Computed values

PBEsol+DMFT gives Fe substituting for Co in Mn2CoAl in P4mm (1 in 8) a largest long-lived d-shell local moment in the paramagnetic state of 3.410 μB and a largest instantaneous d-electron local moment of 3.602 μB.
PBEsol+DMFT predicts that a neutral Se vacancy defect (Vac_{Se}) (4-fold site) in Cr3Se8 in R-3 (supercell size: 33 atoms) has a largest long-lived d-shell local moment in the paramagnetic state of 3.585 μB and a largest instantaneous d-electron local moment of 3.768 μB.
PBEsol+DMFT predicts that infinite-layer CaCuO2 has a largest long-lived d-shell local moment in the paramagnetic state of 0.222 μB and a largest instantaneous d-electron local moment of 0.788 μB.
PBEsol+DMFT predicts that a (0001) slab of PtNi2Cu3 in R-3m (film 12.5 angstroms in thickness) has a largest long-lived d-shell local moment in the paramagnetic state of 0.671 μB, a largest instantaneous d-electron local moment of 1.023 μB and a quasiparticle mass renormalisation of 2.097.
PBEsol+DMFT predicts that HfTiRu in Cmcm has a largest long-lived d-shell local moment in the paramagnetic state of 0.132 μB, a largest instantaneous d-electron local moment of 1.601 μB and a quasiparticle mass renormalisation of 1.108.
PBEsol+DMFT predicts that a neutral O vacancy defect (Vac_{O}) (site 1 of 3) in β-dinickel diphosphate (supercell size: 33 atoms) (remark: not the ground state) has a largest long-lived d-shell local moment in the paramagnetic state of 1.898 μB and a largest instantaneous d-electron local moment of 1.925 μB.
PBEsol+DMFT predicts that the (11-20) surface of Sr2NiCuP2 in P-6m2 (7.9 Å film) has a largest long-lived d-shell local moment in the paramagnetic state of 0.317 μB, a largest instantaneous d-electron local moment of 0.984 μB and a quasiparticle mass renormalisation of 1.581.
PBEsol+DMFT predicts that a Fe-for-Mn substitution (Fe_{Mn}) in MgMnC2O6 in R-3 (1 in every 4 substituted) has a largest long-lived d-shell local moment in the paramagnetic state of 4.864 μB and a largest instantaneous d-electron local moment of 4.878 μB.
PBEsol+DMFT predicts that a (001) slab of IrCo in I41/amd (film 7.4 angstroms in thickness) has a largest long-lived d-shell local moment in the paramagnetic state of 0.948 μB, a largest instantaneous d-electron local moment of 1.699 μB and a quasiparticle mass renormalisation of 1.800.
PBEsol+DMFT gives nickel monosilicide (NiSi) in Pmmn a largest long-lived d-shell local moment in the paramagnetic state of 0.023 μB, a largest instantaneous d-electron local moment of 0.969 μB and a quasiparticle mass renormalisation of 1.114.
PBEsol+DMFT predicts that a Li-for-Ti substitution (Li_{Ti}) (3-fold site) in titanium(II) oxide (TiO) in P-62m (1 in every 18 substituted) has a largest long-lived d-shell local moment in the paramagnetic state of 0.105 μB and a largest instantaneous d-electron local moment of 1.486 μB.
PBEsol+DMFT predicts that a neutral Fe vacancy defect (Vac_{Fe}) in LuFe4Al8 in I4/mmm (supercell size: 26 atoms) has a largest long-lived d-shell local moment in the paramagnetic state of 1.187 μB and a largest instantaneous d-electron local moment of 1.982 μB.
PBEsol+DMFT gives a (100) film of BaMnFeP2 (about 8 Å thick) a largest long-lived d-shell local moment in the paramagnetic state of 2.964 μB and a largest instantaneous d-electron local moment of 3.215 μB.
PBEsol+DMFT predicts that a neutral V vacancy (site 1 of 2) in V2WMoTe8 in P3m1 (48-atom cell) has a largest long-lived d-shell local moment in the paramagnetic state of 0.800 μB and a largest instantaneous d-electron local moment of 2.021 μB.
PBEsol+DMFT predicts that Mg2CoWO6 in R3 has a largest long-lived d-shell local moment in the paramagnetic state of 2.856 μB and a largest instantaneous d-electron local moment of 2.884 μB.
PBEsol+DMFT gives a W-for-Hf substitution (W_{Hf}) (site 1 of 3) in Hf3VN4 in R-3m (W doping level: 5.56%) a largest long-lived d-shell local moment in the paramagnetic state of 0.684 μB and a largest instantaneous d-electron local moment of 1.857 μB.